Calculated properties

We ran hybrid DFT (HSE06) on Cu on Ge's site in diamond-cubic Ge (space group Fd-3m) (charge -3) (remark: from a small supercell, whose images affect the defect strongly) and found that its separation between the copper atom and each of its 4 nearest germanium atoms is 2.29 Å and its k_stretch(Cu–Ge) for the 4 nearest Ge atoms is 6.6 eV/Å².